Calculated properties

| Compound | Symmetry | System | Functional | Remark | Result |
|---|---|---|---|---|---|
| monoclinic Si5C | P2/m | neutral vacancy on the silicon sublattice (V_Si) (site 1 of 5), 24-atom cell, Si-rich | HSE06 | doubtful: it includes the strain energy of another functional's geometry | defect formation enthalpy ΔHf 1.76 eV |
| TaRu2In | Fm-3m | - | r2SCAN | - | V/N 15.9 Å3/atom |
| monoclinic AlNbO4 | C2/c | neutral vacancy on the niobium sublattice (V_Nb), 24-atom cell | r²SCAN+D3(BJ) | - | net spin magnetisation per cell 5 μB; highest spin moment of any atom 0.907 μB |
| orthorhombic OsRuAl4 | Pmc2_1 | - | PBEsol | - | V/N 13.9 Å3/atom |